Calculated properties

CuW3Te2I3 (space group P-1) by HSE06 hybrid DFT → calculated smallest valence-to-conduction band separation at the same k-point 1.36 eV
PdSnF8 (space group Imm2) by PET-MAD, harmonic (on a structure that the potential relaxed and DFT didn't) → lowest zone-center optical phonon frequency (MLIP, imaginary shown as negative) -18 cm^-1, ω_max(Γ) (MLIP, no LO-TO splitting) 660 cm^-1, lowest cell-doubling zone-boundary phonon frequency (MLIP, imaginary modes shown as negative) 45 cm^-1, largest imaginary phonon frequency from a machine-learning potential (given as negative, 0 if none) -18 cm^-1, phonon ω_max (MLIP) 673 cm^-1
EuV2As2 (space group I4/mmm) by DFT (PBE) → calculated band gap 0.00 eV
YNiAlSi (space group Cmc21) by r2SCAN meta-GGA → total magnetic moment per atom 0.00 μB per atom